Calculated properties

When cubic NbMnFeAl (space group F-43m, No. 216) is calculated with PBEsol+DMFT, the max. long-lived d moment (PM state) is 1.371 μ_B and the largest instantaneous d-shell magnetic moment is 2.326 μ_B.
When K2NbSnO6 (space group Fm-3m) is calculated with r2SCAN+SOC, the electronic density of states near the Fermi level (within about 0.4 eV) is 0.490 states/eV per atom.